Sc$_2$ZnSe$_4$(100) (space group Fd$\bar{3}$m) / DFT (r2SCAN) (remark: may be polar) / surface energy 0.64 J/m2
matsubaraite (Ti$_5$Sr$_4$Si$_4$O$_{22}$) (space group C2/m), (31$\bar{3}$) slab / DFT (r2SCAN) / surface energy 1.17 J/m2